Computed values

Formula; Space group; Case; Functional; (1+/0) level relative to the valence band maximum [eV]; (1+/0) level's depth below the conduction band minimum [eV]; measured
ZnS; P3m1; point defect Al_Zn, 1b site (1/3, 2/3, 0.38); r2SCAN with HSE06 band edges; 3.35; 0.04; ZnS (phase not stated): defect level below the conduction band = 0.1 eV (for Al, donor, approximate), defect level below the conduction band = 100 meV (for Al, donor)